Calculated properties

| Compound | System | Functional | Ionization energy [eV] |
|---|---|---|---|
| MoTe₂ (molybdenum ditelluride) | sheet, 2L, parallel orientation, Te eclipsing Te | HSE06 | 5.20 |